First-principles data

Q: What does PBEsol on HSE06 geometries give for Os on Si's site in α-quartz SiO2 [P3221] (charge -1, spin 3/2, about C2 symmetry, nucleus: Os with 4 O at 1.93 to 1.94 Å, part of the defect and with the most spin) (remark: transition-metal guests' couplings missed their lab check; much of the isotropic part may be the PAW potential's error; the PAW potential made test molecules' isotropic parts too large; the orbital term is left out, and may be large; the isotropic part lacks core polarization)?
A: The isotropic hyperfine interaction constant for the osmium-189 nucleus is -211 MHz.

Task: estimate the PBEsol on HSE06 geometries result for the point defect Os$_{\mathrm{Ti}}$ in rutile titanium(IV) oxide [#136] (charge -1, spin 1/2, about C2h symmetry, nucleus: Os with 6 O at 2.00 to 2.06 Å, part of the defect and with the most spin) (remark: transition-metal guests' couplings missed their lab check; much of the isotropic part may be the PAW potential's error; the PAW potential made test molecules' isotropic parts too large; the orbital term is left out, and may be large; the isotropic part lacks core polarization).
Answer: isotropic hyperfine interaction constant for the osmium-189 nucleus -210 MHz

Q: What does DFT-HSE06 give for Os on In's site in bixbyite In2O3 [Ia-3] (charge +2, spin 3/2, on the In site with 6 O at a mean 2.18 Å, about S6 symmetry, nucleus: Os with 6 O at 1.97 to 1.98 Å, part of the defect and with the most spin) (remark: transition-metal guests' couplings missed their lab check; much of the isotropic part may be the PAW potential's error; the PAW potential made test molecules' isotropic parts too large; the orbital term is left out, and may be large; the isotropic part lacks core polarization; in a test radical the isotropic part was over 25% off the all-electron value)?
A: The isotropic hyperfine interaction constant for the osmium-189 nucleus is -280 MHz.

Q: What does DD-PBE0 on HSE06 geometries give for the point defect Os$_{\mathrm{Hf}}$ in monoclinic hafnium(IV) oxide (charge +2, spin 1, about C1 symmetry, nucleus: Os with 7 O at 1.88 to 2.09 Å, part of the defect and with the most spin) (remark: transition-metal guests' couplings missed their lab check; much of the isotropic part may be the PAW potential's error; the PAW potential made test molecules' isotropic parts too large; the orbital term is left out, and may be large; the isotropic part lacks core polarization)?
A: The isotropic hyperfine interaction constant for the osmium-189 nucleus is -326 MHz.